DFT results

Formula, Space group, Method, Result
orthorhombic BaRuIn₄, "Pmma, No. 51", r2SCAN meta-GGA, unscreened Drude plasma energy 3.43 eV; lowest of the three principal unscreened plasma energies 2.63 eV; energy of the lowest-lying plasmon 11.54 eV; fraction of incident sunlight absorbed by an opaque specimen 45 %; T_vis of a 10 nm film 24 %; hyperbolic window width 0.00 eV
Zr12In3Ga, P4/mmm, r2SCAN meta-GGA, unscreened Drude plasma energy 3.46 eV; lowest of the three principal unscreened plasma energies 3.32 eV; energy of the lowest-lying plasmon 15.89 eV; −ε_1/ε_2 at 633 nm 0.07; fraction of incident sunlight absorbed by an opaque specimen 38 %; T_vis of a 10 nm film 21 %
tetragonal BaMg₆Al₂, "P4/mmm, No. 123", r2SCAN meta-GGA, unscreened Drude plasma energy 4.90 eV; lowest of the three principal unscreened plasma energies 4.76 eV; energy of the lowest-lying plasmon 10.84 eV; −ε_1/ε_2 at 633 nm 0.77; fraction of incident sunlight absorbed by an opaque specimen 29 %; T_vis of a 10 nm film 20 %
orthorhombic PdAu₂Al₂, "Cmc2₁, No. 36", r2SCAN meta-GGA, unscreened Drude plasma energy 5.84 eV; lowest of the three principal unscreened plasma energies 4.50 eV; energy of the lowest-lying plasmon 15.37 eV; −ε_1/ε_2 at 633 nm 0.25; fraction of incident sunlight absorbed by an opaque specimen 34 %; T_vis of a 10 nm film 25 %